First-principles data

Compound	Space group	Case	Functional	Result
Pt$_{2}$CoNiSi$_{4}$	Pm	on the lattice of Pt2PdNiSi4	GGA-PBE	mean distance to the nearest neighbour 2.387 Å; mean distance from the Co site to its 10 nearest neighbours 2.620 Å
ditantalum pentoxide	Pbam	+1.2% shear strain between [100] and [010]	GGA-PBEsol	mean distance to the nearest neighbour 1.864 Å; shortest distance from O to its first shell of neighbours 1.819 Å; longest distance from O to its first shell of neighbours 2.043 Å
Ge$_{13}$Si	R3m	+3% biaxial strain in the (10-10) plane, other dimensions held	r²SCAN	mean distance to the nearest neighbour 2.473 Å; shortest distance from Si to its first shell of neighbours 2.456 Å; longest distance from Si to its first shell of neighbours 2.487 Å
HfMoSeTe$_{3}$	P3m1	+2% biaxial strain in the (0001) plane, other dimensions held	rev-vdW-DF2	mean distance to the nearest neighbour 2.760 Å; shortest distance from Hf to its first shell of neighbours 2.674 Å; longest distance from Hf to its first shell of neighbours 2.900 Å
C54 TiSi2	Fddd	+2% biaxial strain in the (001) plane, other dimensions held	GGA-PBE	mean distance to the nearest neighbour 2.556 Å; shortest distance from Si to its first shell of neighbours 2.549 Å; longest distance from Si to its first shell of neighbours 2.853 Å
cadmium dichloride	-	2D slab, -1% biaxial strain in its plane	GGA-PBEsol	mean distance to the nearest neighbour 2.620 Å; height between the outermost atoms 2.900 Å; shortest distance from Cl to its first shell of neighbours 2.620 Å; longest distance from Cl to its first shell of neighbours 2.620 Å
CsTiBr3	P63/mmc	+3% biaxial strain in the (0001) plane, other dimensions held	GGA-PBEsol	mean distance to the nearest neighbour 2.868 Å; shortest distance from Br to its first shell of neighbours 2.643 Å; longest distance from Br to its first shell of neighbours 2.643 Å
Ta$_{4}$NiAl$_{11}$	C222	+2% biaxial strain in the (001) plane, other dimensions held	LDA	mean distance to the nearest neighbour 2.630 Å; shortest distance from Al to its first shell of neighbours 2.534 Å; longest distance from Al to its first shell of neighbours 2.941 Å
ordered W$_{0.25}$Mo$_{0.75}$Se$_{2}$	P-6m2	on the lattice of WMo3S8	rev-vdW-DF2	mean distance to the nearest neighbour 2.505 Å; mean distance from the Se site to its 3 nearest neighbours 2.505 Å
GaScO$_{3}$	Cm	+1.8% shear strain between [001] and [010]	GGA-PBEsol	mean distance to the nearest neighbour 1.941 Å; shortest distance from O to its first shell of neighbours 1.862 Å; longest distance from O to its first shell of neighbours 2.161 Å
HfVN2	P-6m2	+2.4% biaxial strain in the (0001) plane, other dimensions held	GGA-PBEsol	mean distance to the nearest neighbour 2.157 Å; shortest distance from Hf to its first shell of neighbours 2.234 Å; longest distance from Hf to its first shell of neighbours 2.234 Å
RuNiBi$_{2}$	P-3m1	+1.6% biaxial strain in the (0001) plane, other dimensions held	GGA-PBE	mean distance to the nearest neighbour 2.773 Å; shortest distance from Ru to its first shell of neighbours 2.750 Å; longest distance from Ru to its first shell of neighbours 2.805 Å
ordered Hf$_{0.5}$Zr$_{0.5}$SiO$_{4}$	Pm	on the lattice of HfZrTi2O8	r²SCAN	mean distance to the nearest neighbour 1.739 Å; mean distance from the Si site to its 5 nearest neighbours 1.711 Å
ordered InTe$_{0.5}$Se$_{0.5}$	-	2D slab, -1% biaxial strain in its plane	r²SCAN	mean distance to the nearest neighbour 2.729 Å; height between the outermost atoms 3.873 Å; shortest distance from Te to its first shell of neighbours 2.832 Å; longest distance from Te to its first shell of neighbours 2.908 Å
ZrNb2N3	P-62m	on the lattice of TaNb2N3	GGA-PBE	mean distance to the nearest neighbour 2.194 Å; mean distance from the Zr site to its 6 nearest neighbours 2.253 Å
ordered GaP$_{0.5}$As$_{0.5}$	P3m1	+1.5% shear strain between [11-20] and [1-100]	GGA-PBEsol	mean distance to the nearest neighbour 2.380 Å; shortest distance from Ga to its first shell of neighbours 2.365 Å; longest distance from Ga to its first shell of neighbours 2.454 Å
L12 NbIr$_{3}$	-	on the lattice of ZrIr3	GGA-PBE	mean distance to the nearest neighbour 2.812 Å; mean distance from the Nb site to its 12 nearest neighbours 2.812 Å
WMoS3Se	R3m	+3% biaxial strain in the (0001) plane, other dimensions held	rev-vdW-DF2	mean distance to the nearest neighbour 2.460 Å; shortest distance from Mo to its first shell of neighbours 2.443 Å; longest distance from Mo to its first shell of neighbours 2.443 Å
germanium(II) sulfide	-	2D slab, -1.2% biaxial strain in its plane	r²SCAN	mean distance to the nearest neighbour 2.395 Å; height between the outermost atoms 2.612 Å; shortest distance from S to its first shell of neighbours 2.395 Å; longest distance from S to its first shell of neighbours 2.412 Å
GeSSe	-	2D slab, +4% biaxial strain in its plane	GGA-PBE	mean distance to the nearest neighbour 2.541 Å; height between the outermost atoms 2.837 Å; shortest distance from Ge to its first shell of neighbours 2.515 Å; longest distance from Ge to its first shell of neighbours 2.592 Å
ordered Cd$_{0.5}$Zn$_{0.5}$SnO$_{3}$	R3	+1% biaxial strain in the (0001) plane, other dimensions held	GGA-PBEsol	mean distance to the nearest neighbour 2.078 Å; shortest distance from O to its first shell of neighbours 2.056 Å; longest distance from O to its first shell of neighbours 2.328 Å
ScB$_{3}$N$_{4}$	P-6m2	on the lattice of AlB3N4	PBE+D3(BJ)	mean distance to the nearest neighbour 1.563 Å; mean distance from the Sc site to its 3 nearest neighbours 1.563 Å
zinc-blende magnesium monoxide	-	on the lattice of ZnO	GGA-PBEsol	mean distance to the nearest neighbour 1.970 Å; mean distance from the Mg site to its 4 nearest neighbours 1.970 Å
Na3AsP2H18	P-3m1	+1.5% biaxial strain in the (10-10) plane, other dimensions held	GGA-PBE	mean distance to the nearest neighbour 1.662 Å; shortest distance from As to its first shell of neighbours 1.635 Å; longest distance from As to its first shell of neighbours 1.635 Å